Computed values

We ran GAM on AlGa₂N₂P (Imm2, #44) (remark: doubtful) and found that its static dielectric constant is 12.3.
We ran PBEsol on NaC₉H₇O₇ (P1̄, #2) (ε_[001] = -1.5%, uniaxial) and found that its static dielectric constant is 4.7.